Computed values

clean (110)-oriented RuAl surface, surface Ru atom (bonded to 6 Al and 4 Ru, and to Cl of the adsorbate; level with the adsorbate-free surface's top heavy atom; one of 3 alike) beside reacted MoOCl4 (split into Cl3MoO (on Al and Ru) and Cl (on Al and Ru)), coverage 1.00 per nm² by RPBE ΔSCF on r²SCAN+rVV10 geometries (remark: its lab check passed, but had no case like this; other products may be lower) => Ru 3d5/2 BE shift from the substrate signal -0.05 eV